Crystal	Space group	Case	Functional	Remark	Result
calcium zinc silicide Ca2Zn3Si	R-3m	-	revPBE	-	density of states within about 0.2 eV of the Fermi level 0.471 states/eV per atom
tungsten niobium silicide W2NbSi6	Fmmm	-	PBE	-	density of states within about 0.2 eV of the Fermi level 0.278 states/eV per atom
Li-Rh-Mg-Pb compound Li4Rh2MgPb	R3m	-	PBEsol	-	density of states within about 0.2 eV of the Fermi level 0.348 states/eV per atom
AlB2-type HfB2	-	-	LDA (VWN)+SOC	-	density of states within about 0.2 eV of the Fermi level 0.099 states/eV per atom
Au-Sn compound AuSn	P63/mmc	same cell size and shape as PtSn	LDA	-	density of states within about 0.2 eV of the Fermi level 0.307 states/eV per atom; mean Fermi velocity 11.62 10⁵ m/s
Mg2CuO3	Immm	+1.6% uniaxial strain along [010], other dimensions held	PBE	-	density of states within about 0.2 eV of the Fermi level 0.468 states/eV per atom; spin polarisation near the Fermi level -79.70 %; largest spin moment on one atom 0.590 μB; energy relative to the unstrained cell 1.337 meV/atom; uniaxial stress, positive in tension 3.454 GPa
silver indium selenide AgInSe2	P4/nmm	under biaxial strain of +3% in the (001) plane, other dimensions fixed	PBEsol	-	density of states within about 0.2 eV of the Fermi level 0.322 states/eV per atom; mean in-plane stress, positive in tension 3.973 GPa
Ag4AuCuSn2	Amm2	on the lattice of Ni4AuCuSn2	LDA	doubtful: it relaxed to a cell whose proportions differ from the given one's by over 8%	density of states within about 0.2 eV of the Fermi level 0.207 states/eV per atom
titanium molybdenum nitride TiMo3N4	P2/m	-	optB88-vdW	-	density of states within about 0.2 eV of the Fermi level 0.436 states/eV per atom
MoWSiN	Pmm2	-	LDA	-	density of states within about 0.2 eV of the Fermi level 0.412 states/eV per atom; mean Fermi velocity 3.808 10⁵ m/s
ordered W0.5Mo0.5N	Pmm2	under uniaxial strain of +1.5% in the [010] direction	r²SCAN	-	density of states within about 0.2 eV of the Fermi level 0.504 states/eV per atom; mean Fermi velocity 5.501 10⁵ m/s; energy relative to the unstrained cell 4.311 meV/atom; uniaxial stress, positive in tension 8.902 GPa
Au2PdInSn4	P2/m	-	SCAN	-	density of states within about 0.2 eV of the Fermi level 0.403 states/eV per atom
Si5C3	Pm	6 GPa	GFN1-xTB (tight binding)	-	density of states within about 0.2 eV of the Fermi level 0.238 states/eV per atom
lithium manganese sulfide LiMnS2	R-3m	biaxial ε_∥ = -2.25%, (10-10) plane	PBE	not the ground state	density of states within about 0.2 eV of the Fermi level 0.443 states/eV per atom; mean Fermi velocity 3.173 10⁵ m/s; spin polarisation near the Fermi level 76.65 %; largest spin moment on one atom 3.628 μB; energy relative to the unstrained cell 5.795 meV/atom; mean in-plane stress, positive in tension -1.960 GPa
VW2Ge3Si3	Cm	-	r2SCAN+SOC	-	density of states within about 0.2 eV of the Fermi level 0.312 states/eV per atom
calcium niobium tin oxide Ca2NbSnO6	I4/m	7.5 GPa	PBEsol	-	density of states within about 0.2 eV of the Fermi level 0.722 states/eV per atom
TiSi2C3	P3m1	-	LDA	-	density of states within about 0.2 eV of the Fermi level 0.342 states/eV per atom
titanium telluride TiTe2	-	nanosheet, under an in-plane biaxial strain of +3.6%	LDA	-	density of states within about 0.2 eV of the Fermi level 0.454 states/eV per atom; energy relative to the unstrained cell 16.02 meV/atom; mean in-plane stress, positive in tension 2.018 N/m
Pt2NiGe2	Amm2	at 7.5 GPa	PBEsol	-	density of states within about 0.2 eV of the Fermi level 0.399 states/eV per atom
Fe-Ag compound FeAg3	Pmm2	-	PBE	-	density of states within about 0.2 eV of the Fermi level 0.812 states/eV per atom; spin polarisation near the Fermi level -67.62 %; largest spin moment on one atom 2.978 μB
zirconium nickel germanide ZrNiGe2	Pmn21	-	rSCAN	-	density of states within about 0.2 eV of the Fermi level 0.394 states/eV per atom
RhGe	Pnma	+1.6% uniaxial strain along [100]	PBEsol	-	density of states within about 0.2 eV of the Fermi level 0.436 states/eV per atom; energy relative to the unstrained cell 2.178 meV/atom; uniaxial stress, positive in tension 3.122 GPa
Al2PbSnO6	Pmm2	-	PBE	doubtful	density of states within about 0.2 eV of the Fermi level 0.310 states/eV per atom
Ir2Pt2GeSi	P3m1	-	WC	-	density of states within about 0.2 eV of the Fermi level 0.507 states/eV per atom